First-principles data

Al2PSb (P3m1), neutral Al vacancy (next to 1 P and 3 Sb), 36-atom cell, from the pure elements / rev-vdW-DF2 (remark: doubtful: it includes the strain energy of another functional's geometry) / E_f: 1.46 eV